Computed values

Within optB88-vdW//r2SCAN+rVV10, the reaction O-H* + Mo(C6H6)2 → O-Mo(C6H6)(C6H6·H)* on TiN(111), with a full layer of O in the places of the next N, and H on one O in three (0.93 nm² cell) (remark: r2SCAN+rVV10 missed its lab check on barriers; a lower path may exist; the path was followed in a higher electronic state) is found to have an activation barrier (from the adsorbed state) of 1.82 eV.